Calculated properties

NiAl, (110) film, about 8 Å thick, with Ge for the outermost Al by DFT-PBE => E_vac − E_F 4.72 eV
hexagonal hafnium nitride (10-10) (P63/mmc), 8.1 Å thick film by DFT-r2SCAN => E_vac − E_F 3.95 eV [experimental value: HfN (Fm-3m): work function 3.7 eV]
hcp palladium (10-10) (P63/mmc), 19.2 Å thick film by revPBE => E_vac − E_F 5.02 eV [experimental value: Pd (Fm-3m): work function 4.99 eV (value at 0 K, vacuum thermionic emission)]
cubic MgTi (110) (Pm-3m), 11.8 Å thick film by DFT-PBEsol => E_vac − E_F 4.05 eV
rhombohedral Zr2Hf2N3 (11-20) (R3m), 4.8 Å thick film by DFT-r2SCAN => E_vac − E_F 3.33 eV
Mg2SnSiN4 (I-4), (100) surface, 7.1 Å film by DFT-PBEsol => E_vac − E_F 5.42 eV
trigonal Co2Fe (11-20) (P-3m1), 6.2 Å thick film by revPBE => E_vac − E_F 4.16 eV
PdNiGeSi (Pmm2), (110) surface, 4.6 Å film by DFT-PBE => E_vac − E_F 4.58 eV
orthorhombic Pt2GeSi (100) (Pmn21), 3.6 Å thick film by DFT-PBE (remark: doubtful) => E_vac − E_F 4.89 eV
orthorhombic PtIrSi2 (100) (Pmn21), 5.3 Å thick film by DFT (LDA) => E_vac − E_F 5.15 eV
Zr3N2 (R-3c), (0001) surface, 7.9 Å film by DFT-PBE => E_vac − E_F 4.37 eV
tetragonal MnLiAs (100) (P4/nmm), 5.7 Å thick film by DFT-PBEsol (remark: not the ground state) => E_vac − E_F 3.33 eV
orthorhombic PdPtSi2 (100) (Pmn21), 3.6 Å thick film by DFT-r2SCAN => E_vac − E_F 5.04 eV
rhombohedral Bi (R-3m), (10-11) surface, 15.1 Å film by DFT-PBE => E_vac − E_F 4.25 eV [experimental value: Bi (R-3m): work function 4.4 eV (average of many determinations)]
hexagonal MoNbN2 (11-20) (P-6m2), 4.4 Å thick film by PW91 => E_vac − E_F 3.75 eV
tetragonal NiCoFe2 (110) (P4/mmm), 3.4 Å thick film by vdW-DF-C09 => E_vac − E_F 4.52 eV